DFT results

Within DFT-HSE06, Zr on La's site next to a vacancy of O in hexagonal La2O3 in P-3m1 (charge 0, spin 1/2, on the O site with 4 La at a mean 2.39 Å, about Cs symmetry, nucleus: La with 7 O at 2.36 to 2.69 Å, 5.85 Å from the atom with the most spin) (remark: hardly checked against measurements for such a metal; this charge is never the stable one; the orbital term is left out, and may be large; the isotropic part lacks core polarization) is found to have a ¹³⁹La isotropic hyperfine coupling constant of 8.41 MHz and an anisotropic ¹³⁹La hyperfine coupling constant b (A∥ = a + 2b) of 1.22 MHz.